Calculated properties

Crystal; Space group; Case; Theory; Remark; Surface energy [J m-2]
CoPdOSe(11-20); R3m; 7.9 Å film; PET-MAD-S 1.6 (machine-learned potential); -; 0.63
TiHfB2(100); Pmn21; 6.2 Å film; PET-OMat-S (machine-learned potential); -; 2.82
ZrHfO4(010); P21/m; 5.4 Å film; DFT (PBEsol); doubtful: the cell's symmetry or starting geometry may have kept it from a lower structure; 1.79
CaF2-type Al2Pt(110); -; 8.4 Å film; PET-MAD-S 1.6 (machine-learned potential); -; 1.44
PtIrSi2(010); P21/m; 3.5 Å film; DFT-LDA; doubtful: it includes the strain energy of another functional's geometry; 1.93
AgO4I; I41/a; (001) surface, 5.8 Å film; SevenNet-0 (machine-learned potential); -; 0.10
SnSiC2(10-10); P63mc; 11.6 Å film; DFT (PBE); -; 1.58
CuAl2; Cmmm; (010) surface, 17.4 Å film; EAM (force field); -; 1.30